First-principles data

crystal; symmetry; case; theory; remark; result
ordered PbS0.25Se0.5Te0.25; P4/mmm; -; r2SCAN meta-GGA; -; mean atomic volume 30 Å3/atom
ScPtAg; P4/nmm; neutral Sc-on-Ag antisite, 24-atom cell; HSE12s; -; DOS near E_F (about ±0.4 eV) 0.456 states/eV per atom
AgInSrY; I-4m2; -; r2SCAN meta-GGA; -; DOS near E_F (about ±0.4 eV) 0.563 states/eV per atom
CoNiTi4; P4/mmm; -; DFT (PBEsol); -; "a 2.957 angstrom; lattice parameter c 9.529 angstrom; density 6.159 g/cm^3; mean nearest-neighbour distance 2.568 angstrom; average distance from Ni to its 8 nearest neighbors 2.581 angstrom"
O6Pd3Zn; Cmmm; neutral V_Pd defect (4-fold site), 40 atoms/cell; r2SCAN50; doubtful; calculated largest E_g near the Fermi energy 3.404 eV
Fe2CuAl3; P4/mmm; -; DFT (PBEsol); -; total magnetic moment per atom 0.0 μB/atom
AlN6Sc5; P-3m1; Hf_Sc defect (site 3 of 3), substitution level 1/20; HSE06 hybrid DFT; doubtful: it includes the strain energy of another functional's geometry; energy of substitution -0.4 eV
Rh3S8; R-3; -; r2SCAN meta-GGA; -; enthalpy of formation -0.5 eV per atom
Hf2S3Se3Sn; P3m1; Al_Sn defect, substitution level 1/4; rVV10; -; "calculated largest E_g near the Fermi energy 0.229 eV; calculated energy separation between the highest filled and lowest empty states 0.000 eV"
P4W; C2/c; As_P defect (next to 2 P and 2 W), substitution level 1/24; r2SCAN+SOC; -; DOS near E_F (about ±0.4 eV) 0.126 states/eV per atom
(0 1 0) AlCa2Si surface; Amm2; film 11.1 angstroms in thickness; DFT (PBEsol); -; E_surf 1.0 J/m^2
ordered AlP0.5As0.5; P3m1; neutral V_P defect (site 2 of 4), 64 atoms/cell; TPSSh; -; calculated energy separation between the highest filled and lowest empty states 0.000 eV